{"formula": "α-cristobalite SiO2(101) slab bearing 4.9 single silanols (≡Si-OH) per square nanometer of surface", "case": "band of the bend of OH bonded to Si (mixed with the motion of the slab's own bonds; Si-O stretch of OH bonded to Si; the lower in wavenumber of 2 such; 2 modes per cell) at the reacting site before the step O-HfCl3* + N2H4 → O-HfCl2(NHNH2)* + HCl (earlier: HfCl4 binds at O-H and loses Cl as HCl), in-plane cell area of 1.6 nm²", "xc": "r2SCAN+rVV10", "remark": "not checked against measurements; less sure, as it couples to atoms that were held", "infrared band strength per cell for out-of-plane polarisation [km/mol]": 110}